First-principles data

- tetragonal BaNb7O9 in P4/mmm, tetragonal: r2SCAN meta-GGA Wulff shape elongation 1, ECS flatness 1.36, surface area fraction of the dominant form on the equilibrium crystal shape 52 %, weighted surface energy of the Wulff shape 1.38 J m⁻², E_f of a 5 nm nanoparticle -2.354 eV atom⁻¹
- orthorhombic Mn3Al2B2 in Cmmm, orthorhombic: r2SCAN meta-GGA heat of formation -0.35 eV atom⁻¹
- Sr4Sb6O19 in I23: r2SCAN meta-GGA cell volume per atom 14.2 Å^3/atom
- monoclinic Cu2MgSiTe3S (11-2) surface in Cm, monoclinic: r2SCAN+rVV10 surface energy per unit area 0.54 J m⁻²
- monoclinic Ca7Mn16BeAs16 in Pm, monoclinic: r2SCAN meta-GGA theoretical density 4.67 g/cc, energy above the convex hull of competing phases 21 meV atom⁻¹, cohesive energy (E_coh) 3.73 eV atom⁻¹
- rhombohedral Al2OSe2 in R-3m, rhombohedral: rev-vdW-DF2 net magnetic moment μ 0.00 Bohr magnetons per atom
- K2TiO3 in Cmcm: r2SCAN meta-GGA net magnetic moment μ 0.00 Bohr magnetons per atom
- orthorhombic ordered Mg0.5Hg0.5As2 (100) surface in F222, orthorhombic: r2SCAN meta-GGA surface energy per unit area 0.46 J m⁻²
- orthorhombic Hf2ZnGa3 in Cmmm, orthorhombic: r2SCAN meta-GGA G 73 GPa, modulus of elasticity 181 GPa
- AgScHfSe4 in Pm, (001) surface: r2SCAN meta-GGA (remark: may be polar) surface energy per unit area 0.41 J m⁻²
- monoclinic ZnIn2GeN4 (010) surface in Pc, monoclinic: the study of adsorption in HSE06+D4 (starting from r2SCAN's structures) O adsorption energy (HSE06+D4) 2.07 eV, S adsorption energy (HSE06+D4) -0.61 eV, HSE06+D4 adsorption energy difference (O minus S) 2.68 eV
- CaMgSbBr in P63mc: r2SCAN+rVV10 G 17 GPa, modulus of elasticity 45 GPa